orthorhombic GaCrS3 (Pnma), T = 300 K | r2SCAN | median vg (heat carriers, lowest-κ direction): 1.8 km/s | median phonon scattering time for heat-carrying modes in the direction of poorest heat conduction: 85 ps
Hg2As3Br (C2/c), at 600 K | r2SCAN+rVV10 | median vg (heat carriers, lowest-κ direction): 0.90 km/s | median phonon scattering time for heat-carrying modes in the direction of poorest heat conduction: 9.6 ps
trigonal MgInGaF6 (P312), T = 300 K | r2SCAN | median vg of heat-carrying phonons along the κ_max direction: 1.4 km/s | median τ of heat-carrying phonons along the κ_max direction: 1.1 ps
CaLa2Se4 (P2/m), at 600 K | r2SCAN+rVV10 | median vg of heat-carrying phonons along the κ_max direction: 1.4 km/s | median τ of heat-carrying phonons along the κ_max direction: 5.8 ps
orthorhombic Ba2ScAlSe5 (Cmc21), T = 600 K | r2SCAN+rVV10 | median vg of heat-carrying phonons along the κ_max direction: 1.4 km/s | median τ of heat-carrying phonons along the κ_max direction: 4.0 ps
KV5Se8 (Cm), at 600 K | r2SCAN | median vg (heat carriers, lowest-κ direction): 1.5 km/s | median phonon scattering time for heat-carrying modes in the direction of poorest heat conduction: 5.9 ps
triclinic barium nickel pyrophosphate (BaNiP2O7) (P-1), T = 300 K | r2SCAN+U | median vg (heat carriers, lowest-κ direction): 1.6 km/s | median phonon scattering time for heat-carrying modes in the direction of poorest heat conduction: 11 ps
TbPS (Pnma), at 300 K | r2SCAN | median vg of heat-carrying phonons along the κ_max direction: 1.9 km/s | median τ of heat-carrying phonons along the κ_max direction: 13 ps
MnAsSe4 (C2/m), at 600 K | r2SCAN+rVV10 | median vg of heat-carrying phonons along the κ_max direction: 2.1 km/s | median τ of heat-carrying phonons along the κ_max direction: 7.6 ps
LuBi2O4Br (P4/mmm), at 300 K | r2SCAN | median vg of heat-carrying phonons along the κ_max direction: 1.9 km/s | median τ of heat-carrying phonons along the κ_max direction: 14 ps
monoclinic Gd2W2O9 (P21/c), T = 300 K | r2SCAN | median vg of heat-carrying phonons along the κ_max direction: 2.3 km/s | median τ of heat-carrying phonons along the κ_max direction: 12 ps
GdZnAsO (P4/nmm), at 600 K | r2SCAN | median vg (heat carriers, lowest-κ direction): 1.8 km/s | median phonon scattering time for heat-carrying modes in the direction of poorest heat conduction: 17 ps
Mn3PdO8 (R-3m), at 300 K | r2SCAN+U+rVV10 | median vg of heat-carrying phonons along the κ_max direction: 3.7 km/s | median τ of heat-carrying phonons along the κ_max direction: 23 ps
Sm2O2Te (I4/mmm), at 300 K | r2SCAN | median vg (heat carriers, lowest-κ direction): 2.0 km/s | median phonon scattering time for heat-carrying modes in the direction of poorest heat conduction: 12 ps
hexagonal W3MoTe2Se6 (P-6m2), T = 300 K | r2SCAN+rVV10 | median vg of heat-carrying phonons along the κ_max direction: 2.1 km/s | median τ of heat-carrying phonons along the κ_max direction: 49 ps
monoclinic IrSbS4 (C2/m), T = 600 K | r2SCAN+rVV10 | median vg (heat carriers, lowest-κ direction): 1.1 km/s | median phonon scattering time for heat-carrying modes in the direction of poorest heat conduction: 46 ps